DFT results

r²SCAN run on Nb2Se (C2/m) finished: average on-site harmonic force constant for niobium = 176 N/m, average on-site harmonic force constant for selenium = 150 N/m
r²SCAN run on YSb5O12 (R-3m) finished: average on-site harmonic force constant for yttrium = 92 N/m, average on-site harmonic force constant for antimony = 491 N/m, average on-site harmonic force constant for oxygen = 234 N/m
r²SCAN+U run on ErCu3Fe4O12 (Im-3) finished: average on-site harmonic force constant for erbium = 92 N/m, average on-site harmonic force constant for copper = 360 N/m, average on-site harmonic force constant for iron = 248 N/m, average on-site harmonic force constant for oxygen = 207 N/m
r²SCAN run on monoclinic Mg5CdS6 (C2/m) finished: average on-site harmonic force constant for magnesium = 73 N/m, average on-site harmonic force constant for cadmium = 83 N/m, average on-site harmonic force constant for sulfur = 103 N/m
r²SCAN run on monoclinic Bi2MgS4 (C2/m) finished: average on-site harmonic force constant for bismuth = 112 N/m, average on-site harmonic force constant for magnesium = 69 N/m, average on-site harmonic force constant for sulfur = 93 N/m
r²SCAN run on tetragonal Sr6(BP4O16)(PO4) (I-4c2) finished: average on-site harmonic force constant for strontium = 110 N/m, average on-site harmonic force constant for boron = 538 N/m, average on-site harmonic force constant for phosphorus = 1029 N/m, average on-site harmonic force constant for oxygen = 348 N/m
r²SCAN run on monoclinic Sn2OF5 (C2/m) finished: average on-site harmonic force constant for tin = 393 N/m, average on-site harmonic force constant for oxygen = 254 N/m, average on-site harmonic force constant for fluorine = 122 N/m
r²SCAN+U run on hexagonal La4MnSi3O13 (P63) finished: average on-site harmonic force constant for lanthanum = 196 N/m, average on-site harmonic force constant for manganese = 103 N/m, average on-site harmonic force constant for silicon = 741 N/m, average on-site harmonic force constant for oxygen = 251 N/m
r²SCAN run on Ta8W (I4/mmm) finished: average on-site harmonic force constant for tantalum = 173 N/m, average on-site harmonic force constant for tungsten = 206 N/m
r²SCAN run on orthorhombic Ba2Bi2O7 (Imma) finished: average on-site harmonic force constant for barium = 101 N/m, average on-site harmonic force constant for bismuth = 405 N/m, average on-site harmonic force constant for oxygen = 144 N/m
r²SCAN run on trigonal Ho2O2Se (P-3m1) finished: average on-site harmonic force constant for holmium = 217 N/m, average on-site harmonic force constant for oxygen = 171 N/m, average on-site harmonic force constant for selenium = 121 N/m
r²SCAN+rVV10 run on orthorhombic silicon diarsenide (Pbam) finished: average on-site harmonic force constant for silicon = 212 N/m, average on-site harmonic force constant for arsenic = 161 N/m